According to r2SCAN, Ag3Ga2Sn2 [P-1] has an avg. Bader vol. (Ag) of 20.6 Å^3, an avg. Bader vol. (Ga) of 17.7 Å^3 and an avg. Bader vol. (Sn) of 25.4 Å^3.
According to r2SCAN+rVV10, SnBa2Sb2 [Immm] has a C44 of 15.4 GPa, a C55 of 27.7 GPa and a C66 of 32.2 GPa.
At the r2SCAN+rVV10 level, Ba6P3N [R-3] shows a B/G of 3.05, a longitudinal wave speed cL of 3.06 km/s, a transverse speed of sound of 1.46 km/s, a mean acoustic wave velocity of 1.64 km/s, a Debye temperature (ΘD) of 148 K and a κ_min of 0.30 W/m-K.
According to r2SCAN, SnAu4Ag2 [Cmmm] has a mean imaginary part of the interband dielectric function from 800 to 2500 nm of 43.
At the r2SCAN level, NbW3 [Fm-3m] shows a L* (CIELAB colour) of 79, an a* value of 3, a b* coordinate in CIELAB colour space of 2 and a CIELAB chroma C* of 3.
At the r2SCAN level, Pt2Rh5Mo2 [C2/m] shows a molybdenum 4d occupation number per atom of 5.0, a centre of gravity of the occupied Mo 4d states with respect to the Fermi energy of -3.27 eV, a rhodium 4d occupation number per atom of 8.2, a centre of gravity of the occupied Rh 4d states with respect to the Fermi energy of -3.14 eV, a platinum 5d occupation number per atom of 8.9 and a centre of gravity of the occupied Pt 5d states with respect to the Fermi energy of -3.78 eV.
According to HSE06, PtGaTaO6 [P42nm] has a calculated smallest direct gap of 3.05 eV, a calculated Eg^SOC of 2.85 eV and a calculated direct band gap with SOC of 3.09 eV.
At the r2SCAN level, Mg3Rh4As [I4/mmm] shows a mean imaginary part of the interband dielectric function from 800 to 2500 nm of 24.
According to r2SCAN, Sr3Pd4As4 [Pmmm] has a volume per atom of 22 Å³/atom.
According to r2SCAN, RuLiK2F6 [I4/mmm] has a dNN(Ru–F) of 1.98 Å, a dNN(Li–F) of 2.02 Å and a dNN(K–F) of 2.83 Å.
At the HSE06 level, C3H6Br2Cu2N6 [P21/m] shows a calculated smallest direct gap of 4.07 eV and a calculated Eg^SOC of 4.06 eV.
According to r2SCAN, AlZnV4N2 [P-6m2] has a total magnetic moment per atom of 0.0 μB/atom.